[r2SCAN] amorphous In-Ga-Zn oxide (In:Ga:Zn = 1:4:1), Ga atom (bonded to 4 O; 3.17 Å from the defect) at interstitial H (charge +1; as a hydroxyl; nearest metals Zn at 2.4 Å, Ga at 2.5 Å, Ga at 2.5 Å, In at 2.7 Å and In at 2.8 Å) (remark: such values missed their lab check; a learned potential made the glass): NQCC C_Q for Ga-71 = 10.8 MHz, electric-field-gradient (EFG) asymmetry η = 0.77
[LAK on r2SCAN geometries] amorphous indium gallium oxide with an atomic In:Ga ratio of 2:1, Ga atom (bonded to 4 O; 3.34 Å from the defect) at an O vacancy (charge +2; the missing O was bonded to 3 In and 1 Ga; nearest metals In at 2.4 Å, Ga at 2.5 Å, In at 2.5 Å, In at 2.6 Å and Ga at 3.3 Å) (remark: such values missed their lab check; a learned potential made the glass; includes a lasting rearrangement of the glass; the sign means little, as η is near 1): NQCC C_Q for Ga-71 = 19.1 MHz
[HSE06 on r2SCAN geometries] amorphous gallium zinc oxide with an atomic Ga:Zn ratio of 2:1, Ga atom (bonded to 4 O; 3.09 Å from the defect) at interstitial H (charge +1; as a hydroxyl; nearest metals Zn at 2.3 Å, Ga at 2.4 Å, Ga at 2.9 Å, Zn at 3.0 Å and Ga at 3.1 Å) (remark: such values missed their lab check; a learned potential made the glass; includes a lasting rearrangement of the glass): NQCC C_Q for Ga-71 = -13.1 MHz
[r2SCAN] amorphous Ga-Zn oxide (Ga:Zn = 5:1), Ga atom (with a share of the trapped electrons; neighbours O at 1.89, 1.93 and 1.96 Å; H at 2.13 Å; nearest metal Ga at 2.51 Å; 1.59 Å from the defect) at an O vacancy holding one H (charge -1; as H on metal; the missing O was bonded to 3 Ga; nearest metals Ga at 1.6 Å, Ga at 2.1 Å, Ga at 2.2 Å, Zn at 3.2 Å and Ga at 3.6 Å) (remark: such values missed their lab check; a learned potential made the glass; metals trap two of the electrons): NQCC C_Q for Ga-71 = -20.6 MHz, electric-field-gradient (EFG) asymmetry η = 0.71
[r2SCAN] amorphous In-Ga-Zn oxide (In:Ga:Zn = 1:2:1), Ga atom (bonded to 4 O at 1.84 to 1.91 Å) (the higher in coupling of 2 such), defect-free, quenched sample 6 (remark: such values missed their lab check; a learned potential made the glass): NQCC C_Q for Ga-71 = 33.0 MHz, electric-field-gradient (EFG) asymmetry η = 0.53
[HSE06 on r2SCAN geometries] amorphous In-Ga oxide (In:Ga = 1:5), Ga atom (bonded to 4 O at 1.81 to 1.84 Å), defect-free, quenched sample 5 (remark: such values missed their lab check; a learned potential made the glass): NQCC C_Q for Ga-71 = 10.9 MHz
[r2SCAN] amorphous indium gallium oxide with an atomic In:Ga ratio of 1:2, Ga atom (bonded to 4 O at 1.81 to 1.89 Å), defect-free, melt-quenched sample 6 (remark: such values missed their lab check; a learned potential made the glass): NQCC C_Q for Ga-71 = 20.5 MHz, electric-field-gradient (EFG) asymmetry η = 0.68
[r2SCAN] amorphous gallium zinc oxide with an atomic Ga:Zn ratio of 1:1, Ga atom (bonded to 4 O; 3.60 Å from the defect) at interstitial H (charge +1; as a hydroxyl; nearest metals Ga at 2.4 Å, Zn at 2.4 Å, Ga at 3.0 Å, Zn at 3.1 Å and Zn at 3.5 Å) (remark: such values missed their lab check; a learned potential made the glass): NQCC C_Q for Ga-71 = -13.1 MHz, electric-field-gradient (EFG) asymmetry η = 0.43
[r2SCAN] amorphous In-Ga-Zn oxide (In:Ga:Zn = 2:3:1), Ga atom (bonded to 4 O; 3.92 Å from the defect) at interstitial H (charge -1; as H on metal; nearest metals Ga at 1.5 Å, Ga at 2.5 Å, Ga at 2.7 Å, In at 2.9 Å and In at 3.2 Å) (remark: such values missed their lab check; a learned potential made the glass; usually not the lowest form at this charge): NQCC C_Q for Ga-71 = 11.3 MHz, electric-field-gradient (EFG) asymmetry η = 0.44
[HSE06 on r2SCAN geometries] amorphous 3:1:1 indium-gallium-zinc oxide, Ga atom (bonded to 4 O at 1.78 to 1.88 Å), defect-free, melt-quenched sample 6 (remark: such values missed their lab check; a learned potential made the glass): NQCC C_Q for Ga-71 = 13.4 MHz
[r2SCAN] amorphous 3:2:1 indium-gallium-zinc oxide, Ga atom (neighbours O at 1.84, 1.85 and 1.89 Å; H at 1.53 Å; nearest metal In at 3.00 Å; 1.53 Å from the defect) at interstitial H (charge -1; as H on metal; nearest metals Ga at 1.5 Å, In at 2.3 Å, Ga at 3.4 Å, Ga at 3.7 Å and Zn at 3.8 Å) (remark: such values missed their lab check; a learned potential made the glass; usually not the lowest form at this charge; includes a lasting rearrangement of the glass): NQCC C_Q for Ga-71 = -29.9 MHz, electric-field-gradient (EFG) asymmetry η = 0.13
[HSE06 on r2SCAN geometries] amorphous 1:1:4 indium-gallium-zinc oxide, Ga atom (bonded to 4 O; 3.69 Å from the defect) at an O vacancy (charge 0; the missing O was bonded to 1 In and 2 Zn; nearest metals Zn at 1.6 Å, Zn at 1.7 Å, In at 1.8 Å, Zn at 2.8 Å and In at 3.0 Å) (remark: such values missed their lab check; a learned potential made the glass): NQCC C_Q for Ga-71 = 12.5 MHz